Simulation summary

scalar-relativistic r2SCAN run on isolated neutral Sn–Ba diatomic system, lowest electronic state found, the interaction energy over the bare nuclei's repulsion (remark: not checked against measurements) finished: screening function (0.8 Å apart) = 0.0153, screening function (0.9 Å apart) = 0.0109, screening function (1 Å apart) = 0.00780, screening function (1.1 Å apart) = 0.00565, screening function (1.2 Å apart) = 0.00417, screening function (1.3 Å apart) = 0.00313
scalar-relativistic r2SCAN run on an isolated pair of neutral Ar and Pd atoms, lowest electronic state found, the interaction energy over the bare nuclei's repulsion (remark: not checked against measurements) finished: screening function (0.6 Å apart) = 0.0433, screening function (0.7 Å apart) = 0.0304, screening function (0.8 Å apart) = 0.0205, screening function (0.9 Å apart) = 0.0138, screening function (1 Å apart) = 0.00951, screening function (1.1 Å apart) = 0.00666
scalar-relativistic r2SCAN run on isolated neutral Fe–Br diatomic system, lowest electronic state found, the interaction energy over the bare nuclei's repulsion (remark: not checked against measurements) finished: screening function (2 Å apart) = -0.000455
scalar-relativistic r2SCAN run on isolated neutral He–Ru diatomic system, lowest electronic state found, the interaction energy over the bare nuclei's repulsion (remark: not checked against measurements) finished: screening function (0.07 Å apart) = 0.572, screening function (0.1 Å apart) = 0.476, screening function (0.125 Å apart) = 0.411, screening function (0.15 Å apart) = 0.357, screening function (0.2 Å apart) = 0.279, screening function (0.25 Å apart) = 0.227
scalar-relativistic r2SCAN run on isolated neutral He–Os diatomic system, lowest electronic state found, the interaction energy over the bare nuclei's repulsion (remark: not checked against measurements) finished: screening function (0.35 Å apart) = 0.110, screening function (0.4 Å apart) = 0.0887, screening function (0.45 Å apart) = 0.0717, screening function (0.5 Å apart) = 0.0582
scalar-relativistic r2SCAN run on isolated neutral Y–Ru diatomic system, lowest electronic state found, the interaction energy over the bare nuclei's repulsion (remark: not checked against measurements) finished: screening function (0.3 Å apart) = 0.125, screening function (0.35 Å apart) = 0.0990, screening function (0.4 Å apart) = 0.0805, screening function (0.45 Å apart) = 0.0636, screening function (0.5 Å apart) = 0.0507, screening function (0.6 Å apart) = 0.0340
scalar-relativistic r2SCAN run on isolated neutral Y–Sn diatomic system, lowest electronic state found, the interaction energy over the bare nuclei's repulsion (remark: not checked against measurements) finished: screening function (0.7 Å apart) = 0.0244, screening function (0.8 Å apart) = 0.0167, screening function (0.9 Å apart) = 0.0116, screening function (1 Å apart) = 0.00831, screening function (1.1 Å apart) = 0.00608, screening function (1.2 Å apart) = 0.00450
scalar-relativistic r2SCAN run on isolated neutral Rb–Pb diatomic system, lowest electronic state found, the interaction energy over the bare nuclei's repulsion (remark: not checked against measurements) finished: screening function (0.8 Å apart) = 0.0129, screening function (0.9 Å apart) = 0.00902, screening function (1 Å apart) = 0.00640